Calculated properties

[BSE on r²SCAN] ordered Bi2Se2.5S0.5 (C2/m): linear dichroism of the S K edge = 0.24 Mb, depth of the S K edge's first peak under the conduction band by the Bethe-Salpeter equation = -2.0 eV
[BSE on r²SCAN] SiS2F12 (R-3): linear dichroism of the S K edge = 2.20 Mb, depth of the S K edge's first peak under the conduction band by the Bethe-Salpeter equation = 7.5 eV